Simulation summary

| crystal | system | theory | remark | result |
|---|---|---|---|---|
| bare TiN(100) | reaction GaCl3 → GaCl2* + Cl* at a full inhibitor layer of aniline (bound by aniline → C6H6N* + ½ H2; 4.5 per nm²), 1.78 nm² cell | optB88-vdW//r²SCAN+rVV10 | not checked against measurements; other bonds change too | final-state energy with products adsorbed, relative to reactants at infinite separation -0.36 eV |
| non-crystalline HfO2 with 6.7 surface OH groups per square nanometer | reaction O-H* + Hf(NO3)4 → O-Hf(NO3)3* + HNO3 at a full inhibitor layer of aniline (bound by aniline + OH* → C6H6N* + H2O; 4.2 per nm²), cell footprint 1.19 nm² | optB88-vdW//r²SCAN+rVV10 | not checked against measurements; a surface atom is drawn up, over an unknown barrier; one patch of a glass that a learned potential made | overall energy change of reaction from isolated reactants to isolated products 1.87 eV |